First-principles data

HSE06 hybrid DFT run on ordered YP0.25As0.25Sb0.5 (space group P2/m), in the Sc4PAsSb2 lattice finished: electronic DOS in a window of about ±0.2 eV centered on the Fermi energy = 0.107 states/eV per atom
r2SCAN+rVV10 run on HfMn2Ni9 (space group P4/mmm), -0.75% axial strain in the [100] direction finished: net magnetic moment μ = 0.93 Bohr magnetons per atom
HSE06+D3 run on C8H10 (space group P21/c), pressure: 4 GPa finished: CBM effective mass = 1.56 m0
HSE06 hybrid DFT run on Hf4NiSb (space group P4/mcc) finished: calculated electronic band gap = 0.00 eV